Simulation summary

Crystal  Symmetry  System  Method  Remark  Result
Sc4Au4Sn3Ge (scandium gold tin germanide)  P-43m, #215  -  DFT-PBEsol  -  bulk modulus K 103 GPa
CaS3 (calcium sulfide)  Aea2, #41  -  DFT-PBEsol  -  softest optical mode frequency at q = 0 (negative if unstable) -55.43 cm^-1
BiSeO  I4/mmm, #139  -  DFT-PBEsol  -  softest optical mode frequency at q = 0 (negative if unstable) 52.62 cm^-1
YScInN3 (yttrium scandium indium nitride)  P3m1, #156  under biaxial strain of -1.5% in the (10-10) plane  PET-MAD-S 1.6 (machine-learned potential)  -  energy relative to the unstrained structure 6.776 meV atom⁻¹; direction-averaged in-plane stress σip (positive for tension) -5.857 GPa
BaCdH2O2F2  Pm  -  DFT-PBEsol  -  softest optical mode frequency at q = 0 (negative if unstable) 33.73 cm^-1; mean high-frequency relative permittivity 2.853; long-wavelength refractive index n∞ averaged over polarisation directions 1.689
La2CuSi3 (lanthanum copper silicide)  P-6m2, #187  -  DFT (LDA)  -  electronic density of states near the Fermi level (within about 0.2 eV) 0.580 states/eV per atom
Y4Se3STe2  C2, #5  -  DFT (LDA)  -  computed energy band gap 1.21 eV
TeO2  Fdd2, #43  +4.5% [100]/[010] shear strain  DFT-PBEsol  doubtful: it relaxed to a cell whose proportions differ from the given one's by over 8%  softest optical mode frequency at q = 0 (negative if unstable) 139.0 cm^-1